Simulation summary

According to harmonic transition-state theory on rev-vdW-DF2, the H-transfer step from adsorbed CH3CHC to the Rh(100) surface, CH3CHC* → CH2CHC* + H* (remark: this method missed its lab check on barriers) has a base-10 logarithm of the forward reaction rate constant in s⁻¹ at 200 °C of 8.1, a base-10 logarithm of the forward reaction rate constant in s⁻¹ at 300 °C of 8.9, a base-10 logarithm of the forward reaction rate constant in s⁻¹ at 400 °C of 9.5 and a log10 of the reverse rate coefficient in s⁻¹ per surface site at 300 °C, for unit coverages of the reacting species of 7.6.